Task: estimate the rSCAN result for Hf3CrAl2C2 in P3m1 (on the lattice of Ti3CrAl2C2).
Answer: near-Fermi-level density of states (DOS, window half-width ≈ 0.2 eV) 0.366 states/eV per atom

Q: What does AFQMC give for PNO in I212121?
A: The cohesive energy of the solid is 4.929 eV per atom.

Task: estimate the MACE-MPA-0 (machine-learned potential) result for monoclinic CoCr₂Se₄ in C2/m, No. 12 (ε_biax = +1.5% in the (001) plane).
Answer: elastic strain energy 2.888 meV atom⁻¹ and half-trace of the in-plane stress tensor (compression negative) 1.613 GPa

Task: estimate the r²SCAN+D3(BJ) result for rhombohedral C₃H₁₂AlN in R3m, No. 160.
Answer: mean atomic volume 9 Å³/atom

Task: estimate the OFR2 result for hexagonal Ca₂PdCuP₂ in P-6m2, No. 187 ((0001)-plane biaxial strain: +2%, cell clamped out of plane).
Answer: near-Fermi-level density of states (DOS, window half-width ≈ 0.2 eV) 0.284 states/eV per atom, elastic strain energy 11.36 meV atom⁻¹ and half-trace of the in-plane stress tensor (compression negative) 4.949 GPa

Task: estimate the GAM result for tetragonal Mn₅Te₄ in I4/m, No. 87 (FM) (remark: doubtful: it includes the strain energy of another functional's geometry).
Answer: formation energy from the elements -0.1 eV per atom

Task: estimate the GGA-PBEsol result for monoclinic BaAgN in C2/c, No. 15 ([010] axis strained uniaxially by +1.2%).
Answer: mean atomic volume 22 Å³/atom

Q: What does r²SCAN give for monoclinic CuAg₂Sn₄ in C2/m, No. 12?
A: The K0 is 68 GPa.